DFT results

With r2SCAN+U+rVV10, we obtain for potassium silver copper chloride (K₂AgCu₂Cl₆) [C2/m] a shortest Cu–Cl distance of 2.19 Å, a shortest Ag–Cl distance of 2.51 Å and a shortest K–Cl distance of 3.11 Å.

Calculations on the Hf-Ti-Nb compound HfTi₂Nb [P2₁/m] with r2SCAN meta-GGA yield a minimum Ti–Ti interatomic distance of 2.77 Å, a shortest Ti–Nb distance of 2.81 Å and a shortest Hf–Ti distance of 2.87 Å.

Calculations on CrSnSbO6 [P-31c] with r2SCAN+U yield a shortest Cr–O distance of 1.98 Å, a shortest Sb–O distance of 1.98 Å and a shortest Sn–O distance of 2.09 Å.

With r2SCAN+U+rVV10, we obtain for Rb3Mn2SnCl9 [P-3m1] a shortest Mn–Cl distance of 2.50 Å, a shortest Sn–Cl distance of 2.75 Å and a shortest Rb–Cl distance of 3.62 Å.